We ran HSE06 on r2SCAN geometries on an H atom (of a hydroxyl; nearest O at 0.999 and 1.62 Å; its O has In at 2.20 Å (which has 6 O), In at 2.20 Å (4 O), In at 2.25 Å (6 O)) at an O vacancy holding two H (charge +2; as one H on metal and a hydroxyl; the missing O was bonded to 2 In, 1 Ga and 1 Zn; nearest metals In at 2.0 Å, In at 2.2 Å, Ga at 2.2 Å, Zn at 2.9 Å and Ga at 3.4 Å) in amorphous 3:1:2 indium-gallium-zinc oxide (remark: such values missed their lab check, which had only other elements; a learned potential made the glass) and found that its quadrupole coupling C_Q of ²H is 0.193 MHz and its field-gradient asymmetry η is 0.06.

We ran HSE06 on r2SCAN geometries on an H atom (of a hydroxyl; nearest O at 0.985 and 1.76 Å; its O has Zn at 2.03 Å (which has 4 O), In at 2.20 Å (6 O)) at interstitial H (charge -1; as a hydroxyl; nearest metals Zn at 2.4 Å, In at 2.4 Å, In at 2.8 Å, Zn at 3.0 Å and In at 3.0 Å) in amorphous InZnO_x (In/Zn = 1/2) (remark: such values missed their lab check, which had only other elements; a learned potential made the glass; it may ionize in a larger cell; metals trap two of the electrons, and in HSE06 such forms are almost never as stable as charge +1) and found that its quadrupole coupling C_Q of ²H is 0.231 MHz and its field-gradient asymmetry η is 0.12.

We ran r²SCAN on an H atom (neighbours Zn at 1.71 Å (which has 4 O), In at 1.89 Å (5 O); nearest O at 2.46 and 2.55 Å) at interstitial H (charge -1; as H on metal; nearest metals Zn at 1.7 Å, In at 1.9 Å, Zn at 2.9 Å, In at 2.9 Å and In at 3.4 Å) in amorphous InGaZnO4 of low density (5.53 g/cm³) (remark: such values missed their lab check, which had only other elements; a learned potential made the glass; usually not the lowest form at this charge) and found that its quadrupole coupling C_Q of ²H is 0.044 MHz and its field-gradient asymmetry η is 0.72.

We ran LAK on r2SCAN geometries on an H atom (neighbours Zn at 1.85 Å (which has 4 O), In at 2.07 Å (5 O), In at 2.24 Å (5 O); nearest O at 2.85 and 2.85 Å) at an O vacancy holding two H (charge +2; as one H on metal and a hydroxyl; the missing O was bonded to 2 In and 2 Zn; nearest metals Zn at 1.9 Å, In at 2.2 Å, In at 2.2 Å, Zn at 2.6 Å and Zn at 3.5 Å) in amorphous 2:1:1 indium-gallium-zinc oxide (remark: such values missed their lab check, which had only other elements; a learned potential made the glass) and found that its quadrupole coupling C_Q of ²H is 0.030 MHz and its field-gradient asymmetry η is 0.79.